Relaxed structures from a DFT study of the etch step SF6(g) → 2 F (each on 2 Sr) + SF4 (on 1 Sr), where the SF4 is held only through its F, with no bond from its S to the surface (SF6 breaking its S-F bond) on bare tetragonal SrTiO3(001), SrO-ended

They can include metastable forms and reference structures, such as a clean host or a free molecule. Learned potentials proposed many of the starting structures, and made any amorphous part.

A slab (F6O56SSr24Ti16), relaxed in r2SCAN+rVV10 with the first 40 atoms held:
103
Lattice="11.0046 0 0 0 11.0046 0 0 0 25" pbc="T T F"
O 5.495 0.001 6
O 10.998 0.001 6
O 2.754 2.752 6
O 8.257 2.752 6
O 5.495 5.503 6
O 10.998 5.503 6
O 2.754 8.255 6
O 8.257 8.255 6
Sr 2.751 0.003 6.193
Sr 8.253 0.003 6.193
Sr 5.499 2.754 6.193
Sr 11.001 2.754 6.193
Sr 2.751 5.505 6.193
Sr 8.253 5.505 6.193
Sr 5.499 8.256 6.193
Sr 11.001 8.256 6.193
Ti 5.501 0.002 7.918
Ti 11.003 0.002 7.918
Ti 2.749 2.753 7.918
Ti 8.252 2.753 7.918
Ti 5.501 5.505 7.918
Ti 11.003 5.505 7.918
Ti 2.749 8.256 7.918
Ti 8.252 8.256 7.918
O 4.061 1.313 7.957
O 9.564 1.313 7.957
O 1.31 1.441 7.95
O 6.812 1.441 7.95
O 4.188 4.064 7.957
O 9.69 4.064 7.957
O 1.437 4.192 7.951
O 6.939 4.192 7.951
O 4.061 6.816 7.957
O 9.564 6.816 7.957
O 1.31 6.943 7.95
O 6.812 6.943 7.95
O 4.188 9.567 7.957
O 9.69 9.567 7.957
O 1.437 9.694 7.951
O 6.939 9.694 7.951
O 0.003 0.002 9.916
Sr 2.749 0.002 9.917
O 5.505 0.002 9.917
Sr 8.252 0.002 9.917
O 2.744 2.751 9.917
Sr 5.5 2.753 9.918
O 8.246 2.752 9.917
Sr 11.003 2.752 9.917
O 0.002 5.504 9.917
Sr 2.749 5.504 9.917
O 5.505 5.504 9.917
Sr 8.251 5.504 9.917
O 2.745 8.254 9.917
Sr 5.5 8.255 9.917
O 8.246 8.253 9.917
Sr 11.003 8.256 9.917
Ti 5.501 0.001 11.915
Ti 11.002 0.001 11.916
O 1.428 1.322 11.886
O 6.931 1.321 11.883
O 4.18 1.432 11.877
O 9.682 1.432 11.876
Ti 2.749 2.753 11.917
Ti 8.251 2.752 11.915
O 1.318 4.073 11.881
O 6.82 4.072 11.883
O 4.069 4.184 11.875
O 9.571 4.184 11.877
Ti 5.501 5.504 11.916
Ti 11.003 5.504 11.915
O 1.43 6.823 11.882
O 6.932 6.823 11.884
O 4.181 6.935 11.878
O 9.683 6.935 11.877
Ti 2.749 8.254 11.915
Ti 8.252 8.255 11.915
O 1.318 9.575 11.881
O 6.82 9.574 11.882
O 4.07 9.685 11.876
O 9.57 9.686 11.873
Sr 2.752 0 13.636
Sr 8.254 0.002 13.64
Sr 5.499 2.751 13.64
Sr 11 2.754 13.637
Sr 2.75 5.502 13.64
Sr 8.253 5.503 13.64
Sr 5.499 8.255 13.641
Sr 11.002 8.255 13.639
O 5.497 0 13.834
O 2.756 2.757 13.834
O 8.255 2.752 13.834
O 5.497 5.503 13.835
O 10.999 5.504 13.834
O 2.752 8.256 13.834
O 8.256 8.256 13.834
O 10.992 11 13.832
F 2.064 0.471 16.386
F 0.483 2.058 16.394
F 0.006 11.003 17.089
S 1.082 1.069 17.473
F 2.165 2.145 17.841
F 1.685 0.09 18.545
F 0.112 1.669 18.553

A slab (F6O56SSr24Ti16), relaxed in r2SCAN+rVV10 with the first 40 atoms held:
103
Lattice="11.0046 0 0 0 11.0046 0 0 0 25" pbc="T T F"
O 5.495 0.001 6
O 10.998 0.001 6
O 2.754 2.752 6
O 8.257 2.752 6
O 5.495 5.503 6
O 10.998 5.503 6
O 2.754 8.255 6
O 8.257 8.255 6
Sr 2.751 0.003 6.193
Sr 8.253 0.003 6.193
Sr 5.499 2.754 6.193
Sr 11.001 2.754 6.193
Sr 2.751 5.505 6.193
Sr 8.253 5.505 6.193
Sr 5.499 8.256 6.193
Sr 11.001 8.256 6.193
Ti 5.501 0.002 7.918
Ti 11.003 0.002 7.918
Ti 2.749 2.753 7.918
Ti 8.252 2.753 7.918
Ti 5.501 5.505 7.918
Ti 11.003 5.505 7.918
Ti 2.749 8.256 7.918
Ti 8.252 8.256 7.918
O 4.061 1.313 7.957
O 9.564 1.313 7.957
O 1.31 1.441 7.95
O 6.812 1.441 7.95
O 4.188 4.064 7.957
O 9.69 4.064 7.957
O 1.437 4.192 7.951
O 6.939 4.192 7.951
O 4.061 6.816 7.957
O 9.564 6.816 7.957
O 1.31 6.943 7.95
O 6.812 6.943 7.95
O 4.188 9.567 7.957
O 9.69 9.567 7.957
O 1.437 9.694 7.951
O 6.939 9.694 7.951
O 0.003 0.003 9.916
Sr 2.748 0.002 9.917
O 5.505 0.002 9.917
Sr 8.252 0.002 9.917
O 2.744 2.751 9.917
Sr 5.501 2.753 9.917
O 8.247 2.752 9.917
Sr 11.003 2.752 9.917
O 0.002 5.504 9.917
Sr 2.75 5.503 9.917
O 5.506 5.505 9.917
Sr 8.251 5.504 9.917
O 2.745 8.254 9.917
Sr 5.501 8.254 9.917
O 8.246 8.253 9.917
Sr 11.003 8.256 9.917
Ti 5.501 0.001 11.915
Ti 11.003 0 11.916
O 1.43 1.321 11.887
O 6.933 1.32 11.883
O 4.182 1.434 11.878
O 9.684 1.434 11.877
Ti 2.75 2.753 11.916
Ti 8.251 2.752 11.915
O 1.317 4.072 11.882
O 6.819 4.07 11.884
O 4.068 4.186 11.875
O 9.569 4.186 11.877
Ti 5.501 5.503 11.917
Ti 11.003 5.504 11.915
O 1.431 6.822 11.883
O 6.934 6.821 11.885
O 4.182 6.937 11.879
O 9.685 6.937 11.878
Ti 2.75 8.254 11.915
Ti 8.252 8.255 11.915
O 1.317 9.574 11.881
O 6.819 9.573 11.883
O 4.069 9.686 11.876
O 9.569 9.687 11.872
Sr 2.753 -0.001 13.638
Sr 8.254 0 13.64
Sr 5.498 2.75 13.641
Sr 11 2.754 13.638
Sr 2.751 5.501 13.641
Sr 8.254 5.503 13.641
Sr 5.499 8.255 13.641
Sr 11.003 8.255 13.64
O 5.497 0.001 13.834
O 2.757 2.758 13.834
O 8.256 2.752 13.835
O 5.496 5.503 13.835
O 10.999 5.504 13.834
O 2.752 8.258 13.834
O 8.257 8.258 13.835
O 10.993 10.998 13.832
F 2.07 0.478 16.396
F 0.448 2.024 16.394
F 0.021 10.957 17.088
S 1.067 1.051 17.476
F 2.119 2.155 17.851
F 1.688 0.089 18.553
F 0.075 1.627 18.551
